Computed values

## mono-Cl-terminated Si(100)-(2×1) (one Cl bonded to each dimer atom), etch step (*Si)2SiCl2 + Cl(g) → (*Si)SiCl3 + *Si• (Cl• breaking the Si-Si back bond; once the site has reacted with 1 Cl2), periodic surface cell, 1.18 nm² in area
rev-vdW-DF2//r2SCAN+rVV10 results
remark: r2SCAN+rVV10 missed its lab check on barriers; includes the strain of a crowded layer; semilocal DFT tends to lower or remove radicals' barriers; the path was followed in a higher electronic state; the saddle may be that of another motion
activation energy Ea, referenced to the adsorbed state: 0.12 eV
Ea,rev: 2.01 eV

## β-Si₃N₄(0001) passivated by 6.0 NH₂ and 6.0 NH per nm², etch step (*N)2(*NH)SiF + HF(g) → (*N)(*NH)SiF2 + *NH (HF breaking the Si-N back bond (to *N), with a neighbouring group of the surface as the proton's relay), periodic surface cell, 1.50 nm² in area
r2SCAN+rVV10 results
remark: this method missed its lab check on barriers
activation energy Ea, referenced to the adsorbed state: 2.19 eV
ETS − E_separated reactants: 1.37 eV
Ea,rev: 1.36 eV

## amorphous SiO₂ with 4.1 OH/nm², reaction OH* + AcOH → OAc* + H2O (AcOH = acetic acid), 1.45 nm² of surface per supercell
r2SCAN+rVV10 results
remark: this method missed its lab check on barriers; one patch of a glass that a learned potential made; the slab has a lower form
activation energy Ea referenced to the adsorbed state: 1.08 eV
energy of the transition state with respect to the separated reactants: -0.02 eV

## bare m-HfO₂(001) surface, etch step CH3Cl(g) → CH3 (on 1 O) + Cl (on 2 Hf) (CH3Cl breaking its C-Cl bond), periodic surface cell, 1.06 nm² in area
ωB97M-V//r2SCAN+rVV10 results
remark: not checked against measurements; the surface is metastable, as it has a lower form
activation energy Ea, referenced to the adsorbed state: 1.93 eV
ETS − E_separated reactants: 1.01 eV
Ea,rev: 3.15 eV

## bare Rh(111) surface, etch step NF3(g) → 2 F (each on 2 Rh) + F (on 3 Rh) + N (on 3 Rh) (NF3 breaking its N-F bond), periodic surface cell, 0.99 nm² in area
rev-vdW-DF2//r2SCAN+rVV10 results
remark: not checked against measurements; its electronic state is in doubt; r2SCAN+rVV10's magnetism here may be an artefact
activation energy Ea, referenced to the adsorbed state: 0.01 eV
ETS − E_separated reactants: -0.40 eV
Ea,rev: 5.72 eV
largest cumulative energy rise between any state and a later one on the reaction pathway: 0.01 eV

## hydroxyl-terminated α-Al₂O₃(0001), 15.3 bridging OH per nm², reaction O-AlMe(OiPr)* → O-AlMe(OH)* + MeCH=CH2 (alkene elimination; following O-H* + AlMe2(OiPr) → O-AlMe(OiPr)* + CH4; the grafted Al is bonded to one O and one OH of the surface), slab model with a 1.37 nm² lateral cell
RPBE//r2SCAN+rVV10 results
remark: not checked against measurements
energy barrier: 2.18 eV
Ea,rev (from adsorbed products): 1.78 eV

## Si₀.₅Ge₀.₅(100)-(2×1) with one H per dimer atom, etch step (*Si)2(*SiH)GeF + HF(g) → (*Si)2GeF2 + *SiH2 (HF breaking the Ge-Si dimer bond), Ge site, starting bonds (Å): F 1.76, Si 2.40, Si 2.41, Si 2.45, cell 1.22 nm²
rev-vdW-DF2//r2SCAN+rVV10 results
remark: r2SCAN+rVV10 missed its lab check on barriers; one random arrangement of the alloy
activation energy Ea, referenced to the adsorbed state: 1.44 eV
ETS − E_separated reactants: 1.02 eV
Ea,rev: 1.66 eV

## pristine TiN(100), reaction InMe3 → InMe2* + Me* (InMe3 = trimethylindium), 1.16 nm² of surface per supercell
rev-vdW-DF2//r2SCAN+rVV10 results
remark: r2SCAN+rVV10 missed its lab check on barriers; a structure isn't fully relaxed
activation energy Ea referenced to the adsorbed state: 0.64 eV
energy of the transition state with respect to the separated reactants: -0.50 eV

## bare W(110), reaction Hf(NMe2)4 → Hf(NMe2)3* + NMe2* (Hf(NMe2)4 = tetrakis(dimethylamido)hafnium) at a full inhibitor layer of ethanol (bound by EtOH → C2H5O* + ½ H2; 6.7 per nm²), less one molecule per cell,, 1.48 nm² cell
rev-vdW-DF2//r2SCAN+rVV10 results
remark: not checked against measurements; from a constrained structure, not a true saddle; its electronic state is in doubt; the reference layer relaxed to a lower form
activation energy Ea referenced to the adsorbed state: 3.09 eV

## bare Mo(110) surface, reaction MoCl5 → MoCl5* (between the inhibitors) at a full inhibitor layer of pivalic acid (bound by tBuCOOH → C5H9O* + O* + ½ H2; 2.6 per nm²), 1.54 nm² of surface per supercell
rev-vdW-DF2//r2SCAN+rVV10 results
remark: not checked against measurements; the adsorbed precursor is ionized, so this holds only at about one per cell; the top may be a constrained point on the way into the layer
activation energy Ea referenced to the adsorbed state: 0.46 eV

## Ge(100)-(2×1) with one OH and one H per dimer, all OH on the same side of the dimer row, reaction O-H* + GaMe3 → O-GaMe2* + CH4 (first ligand exchange), slab model with a 1.28 nm² lateral cell
rev-vdW-DF2//r2SCAN+rVV10 results
remark: r2SCAN+rVV10 missed its lab check on barriers
Ea (relative to the adsorbed state): 0.91 eV
ETS − E(separated reactants): 0.02 eV
Ea,rev (from adsorbed products): 1.48 eV
overall activation energy, largest rise from any state to a later one, with desorption included: 0.91 eV

## ZrSiO₄ glass, reaction Si-O + H2O → Si-OH + H-O of one molecule with one Si-O bond, one representative site: d(Si–O) = 1.64 Å, attacked Si neighbors 4 O, leaving O neighbors 1 Si + 2 Zr, ∠Si–O–X = 113°, 132° from this bond
r2SCAN on r2SCAN+rVV10 geometries results
remark: barely checked against measurements; a learned potential made the glass; other bonds change too; probably about 0.2 eV too low, to judge by coupled cluster on molecules; the search is unsure in glasses with a metal; the highest of 3 saddles; the H passes by way of another atom; includes the molecule's move from another atom, where it may react more easily; a higher saddle may lie on the way
Ea (from the molecule's lowest state next to the bond): 2.09 eV